Calculated properties

Crystal, Space group, Theory, Result
Co1 Fe1 Gd1 Si2, "I-4m2, No. 119", r²SCAN, field gradient Vzz (Co) -1.94 ×10²¹ V/m²; field gradient's asymmetry (Co) 0.00; quadrupole coupling size (Co) 19.7 MHz; highest NQR line (Co) 4.22 MHz; field gradient Vzz (Si) 2.88 ×10²¹ V/m²; field gradient's asymmetry (Si) 0.31
Ba2OSe, P4/nmm, r2SCAN+rVV10, field gradient Vzz (O) -1.10 ×10²¹ V/m²; field gradient's asymmetry (O) 0.00; quadrupole coupling size (O) 0.680 MHz; highest NQR line (O) 0.204 MHz; field gradient Vzz (Se) -2.30 ×10²¹ V/m²; field gradient's asymmetry (Se) 0.00